Computed values

With r2SCAN+D4, we obtain for Ca2PoTe in P4/mmm an energy of mixing ΔE<sub>mix</sub> (reference states: CaPo and CaTe, both in space group Fm-3m) of 5.514 meV/atom.